formula, space group, system, method, remark, result
amorphous SiO2 with 4.1 OH per nm², -, "tetrakis(dimethylamido)titanium adsorbed on a full inhibitor layer of bis(dimethylamino)dimethylsilane (bound by SiMe2(NMe2)2 + H* → SiC4H12N* + C2H7N; 2.1 per nm²), 1.45 nm² cell, gas at 10 Pa", transition-state theory on HSE06-D3(BJ)//r2SCAN+rVV10, not checked against measurements; one patch of a glass that a learned potential made; the slab has a lower form; with estimated vibrations, "log10(θ) at adsorption-desorption equilibrium for the intact molecule, 250 °C, reactions ignored -8.4"
"aqueous reaction in which a water molecule, assisted by HF, cleaves the Si-F bond of Si(OH)3-F", -, "3 further explicit waters, etchant at 1 mol/L, associative path", PBE0-D3(BJ)/SMD//B3LYP-D4, this method missed its lab check, "Gibbs free energy barrier at 25 °C (largest rise from the reactants or any preceding minimum) 75.0 kJ mol⁻¹; log10 k (Eyring, per bond, k in s⁻¹, 25 °C, 1 M etchant) -0.3"
InP, -, "Cu_In center, charge -2, no free-carrier scattering, 1e20 defects/cm³", r2SCAN + T-matrix and Boltzmann transport, this method missed its lab check on dopants that give free carriers; the defect's scattering is probably a little low; the change in the bonds probably reaches beyond the atoms calculated, LTC at 300 K with the defect modelled solely by changes in interatomic force constants 43.5 W/m·K
amorphous oxide with a metal composition of In:Ga:Zn = 4:1:1, -, "O atom (neighbours In at 2.06 Å (which has 4 O), Ga at 2.14 Å (5 O), In at 2.19 Å (5 O), Zn at 2.28 Å (5 O); 2.59 Å from the defect) at an O vacancy (charge +2; the missing O was bonded to 3 In and 1 Ga; nearest metals In at 2.2 Å, In at 2.4 Å, Ga at 2.6 Å, In at 2.8 Å and In at 3.8 Å), 1 eV broadening, energy scale calibrated to ZnO's measured peak", LAK with a full core hole on r2SCAN geometries, such values missed their lab check; a learned potential made the glass, O K-edge absorption onset at a cross section of 0.25 Mb 530.02 eV; center of mass of the O K-edge XAS spectrum between 528 and 548 eV 538.05 eV; O K-edge XANES peak energy (peak 1 of 5) 530.5 eV; O K-edge photoabsorption peak location (no. 2 of 5) 533.4 eV; position of the 3rd of 5 oxygen K-edge X-ray absorption peaks 536.4 eV; position of the 4th of 5 absorption peaks at the O K edge 539.4 eV
rhombohedral InGaZnO4 (R3m) with Ce substituting for 11.1% of the Ga (1.4×10²¹ dopants per cm³), -, "crystal with Ga and Zn in separate layers, periodic array of neutral dopants, at the undoped r2SCAN lattice, no spin-orbit coupling", LAK on r2SCAN geometries, "the same calculation in HSE06 missed its lab check; dopant states pin the Fermi level, so the carrier count is an estimate", "ΔE_BM (pristine host, rigid-band model, equal electron density) 0.552 eV; rigid-band electron optical effective mass of the undoped host at equal carrier density 0.325 m_e; bare plasma energy for the same number of electrons in the rigid bands of the undoped host 1.08 eV"
CuAl, No. 12, "off-center Cl on the Al site, Al 4i site having Cu as its 1NN at 2.43 Å, cell setting with β = 125°", RPBE, not checked against measurements, "E_f − E_f,min for Cl sites, Cu-rich limit bounded by zero native defect formation energy 0.00 eV; E_f − E_f,min for Cl sites, Al-rich limit bounded by zero native defect formation energy 0.65 eV; formation energy relative to the most stable Cl site, at the midpoint of the chemical potential range 0.26 eV"
*CH3CHC → *CH2CHC + *H on C54-TiSi2(111) (Si-terminated), -, -, rev-vdW-DF2, not checked against measurements, ΔE_rxn (species adsorbed separately) 0.29 eV
amorphous InGaZnO4 surface at a coverage of 6.9 OH per nm², -, "O atom (in CO2; bonded to C, and to In of the surface) of reacted CO2 (turned into CHO3 (with OH from the slab, on In and Zn)), coverage 0.86 per nm²", HSE06 ΔSCF on r2SCAN+rVV10 geometries, "its lab check passed, but had no case like this; one small patch, and a learned potential made the glass; the surface is metastable, as it has a lower form; other products may be lower", "O 1s core-level binding energy (CLBE, from the surface's pre-adsorption vacuum level, aligned to one measured peak) 537.07 eV; ΔE_B(O 1s) relative to the substrate line 2.53 eV"
clean (110)-oriented RuAl surface, -, "C atom (bonded to H and 2 C, and to Ru of the surface) of intact adsorbed NiCp2, coverage 1.00 per nm²", r2SCAN on r2SCAN+rVV10 geometries, "partly dissociated, with a bond stretched by over 18%", "ground-state Bader charge of C -0.07 e; net Bader charge of the core-ionized carbon atom, core-hole charge included -1.15 e; change in adsorbate Bader electron population from the ground state to the core-hole state (overestimates electron transfer) 0.90"
"zinc-blende-type AlN alloyed with Ca and Ti at cation fractions of 16.7% and 16.7%, respectively", -, "stress-free, one quasi-random Al32Ca8Ti8N48 cell", HSE06 on r2SCAN+rVV10 geometries, not checked against measurements, "VBO vs. wurtzite phase, anion-site alignment -0.16 eV; conduction band minimum relative to that of the wurtzite phase, anion-aligned -0.07 eV"
the gas-phase protolysis SiH2Cl2 + (CH3)2NNH2 → SiH2ClNHN(CH3)2 + HCl, -, -, ωB97M-V//ωB97X-D3(BJ), -, "κ_Eckart (highest TS, 100 °C) 1; κ_Eckart (highest TS, 200 °C) 1; κ_Eckart (highest TS, 300 °C) 1; κ_Eckart (highest TS, 400 °C) 1"
"free-standing HfO2 slab (parent phase: polar orthorhombic Pca21, orientation: (001), cation layers: 6)", -, "polar axis c, at -3% biaxial strain, with 1 × (OH⁻ added on the positive face and H⁺ added on the negative face) per 25 Å² cell", r2SCAN+rVV10, not checked against measurements, ⟨q_Bader⟩ of cations in cation layer 1 (numbered from the surface that P points to) 2.61 e; ⟨q_Bader⟩ of cations in cation layer 2 (numbered from the surface that P points to) 2.65 e; ⟨q_Bader⟩ of cations in cation layer 3 (numbered from the surface that P points to) 2.65 e; ⟨q_Bader⟩ of cations in cation layer 4 (numbered from the surface that P points to) 2.65 e; ⟨q_Bader⟩ of cations in cation layer 5 (numbered from the surface that P points to) 2.65 e; ⟨q_Bader⟩ of cations in cation layer 6 (numbered from the surface that P points to) 2.61 e